[PBE0] AlGa₂InO₆ (space group No. 1): theoretical band-gap energy = 4.0 eV
[PBE] HfO₈Zr₃ (space group No. 38): theoretical band-gap energy = 4.2 eV